{"compound": "Ni3Al", "space_group": "Pm-3m", "system": "N migration by the interstitial mechanism, under 1 bar each of NH3 and H2, as if the solution stayed dilute and no compound formed", "method": "PBEsol + harmonic transition-state theory on rescaled r2SCAN geometries and vibrations", "remark": "not checked against measurements; run without spin, though r2SCAN would give the crystal moments", "log10 permeability in atoms/(m·s) at 100 °C": -13.1}
{"compound": "TiTaN2", "space_group": "I4_1/amd, No. 141", "system": "interstitial O diffusion, via kick-out of N by O, along the fastest direction [001], p(O2) = 1 bar, assuming a dilute solution and no compound formation", "method": "r2SCAN + harmonic transition-state theory", "remark": "not checked against measurements; the real crystal is probably full of vacancies, unlike this ideal one; one saddle of the network is mostly a move of host atoms, with an assumed prefactor", "log10 permeability in atoms/(m·s) at 100 °C": -6.9, "log10 permeability in atoms/(m·s) at 400 °C": 3.9, "log10 permeability in atoms/(m·s) at 800 °C": 9.0}
{"compound": "NiSi", "space_group": "Pnma", "system": "C migration by the interstitial mechanism, in the fastest direction, along [100], under 1 bar each of CH4 and H2, as if the solution stayed dilute and no compound formed", "method": "PBEsol + harmonic transition-state theory on rescaled r2SCAN geometries and vibrations", "remark": "not checked against measurements; one hop wasn't confirmed by a DFT saddle, so a barrier may be higher; reaching this path from the most stable site may cost more", "log10 permeability in atoms/(m·s) at 100 °C": -39.5, "log10 permeability in atoms/(m·s) at 400 °C": -9.5, "log10 permeability in atoms/(m·s) at 800 °C": 4.6}
{"compound": "TiC", "space_group": "Fm-3m", "system": "Cl migration by the interstitial mechanism, at rest Cl takes a site of C and pushes that atom out, under 1 bar of Cl2, as if the solution stayed dilute and no compound formed", "method": "r2SCAN + harmonic transition-state theory", "remark": "not checked against measurements; the lowest interstitial has a host atom off its site, which may take a high barrier to reach; the small cell strains the saddle, raising its energy; a lower path may have been missed", "log10 permeability in atoms/(m·s) at 100 °C": -112.2, "log10 permeability in atoms/(m·s) at 400 °C": -53.8, "log10 permeability in atoms/(m·s) at 800 °C": -26.6}